Calculated properties

Compound  Symmetry  Case  Functional  Result
1T-NbTe2  P-3m1  -  r2SCAN+D3(BJ)  mean density of states in a window of roughly ±0.2 eV centred on E$_F$ 0.626 states/eV per atom; average v$_F$ 4.578 10⁵ m/s; energy relative to the C2/m phase 36.75 meV/atom
tetragonal Ag4 Al5 Cu1  P4/mmm  cell parameters taken from Rh$_4$CuAl$_5$  rSCAN  mean density of states in a window of roughly ±0.2 eV centred on E$_F$ 0.283 states/eV per atom